Calculated properties

We ran r²SCAN on Ta4PbC2PS2 [P-6m2] and found that its crystal density is 10.67 g cm⁻³, its energy relative to the most stable decomposition products is 9 meV/atom, its cohesion energy is 6.79 eV atom⁻¹ and its N(EF) is 0.27 per eV per atom.